Simulation summary

Crystal & Space group & Theory & Weight fraction released as H$_{2}$ in the first step [%] \\
\hline
CoLi$_{3}$H$_{6}$ & C2/m & r²SCAN & 3.52 \\
lanthanum dihydride & Pnma & r²SCAN & 1.43 \\